PBEsol on HSE06 geometries predicts that the Hf-C pair (Hf(Al)–C(N)) in wurtzite aluminum nitride in P63mc, #186 (charge +1, spin 1/2, about C3v symmetry, nucleus: Al with 4 N at 1.88 to 1.95 Å, 7.05 Å from the atom with the most spin) has a ²⁷Al C_Q of 4.91 MHz and a Voronoi spin population of the atom of 0.001 electrons.
PBEsol on HSE06 geometries predicts that the H-Zr pair (H(i)–Zr(Al)) in alpha-aluminum oxide (charge -2, spin 1, about C3 symmetry, nucleus: Al with 6 O at 1.81 to 1.99 Å, 3.64 Å from the atom with the most spin, mean of 3 alike) (remark: not a gapped ground state in this method) has a ²⁷Al C_Q of -4.54 MHz and a Voronoi spin population of the atom of 0.004 electrons.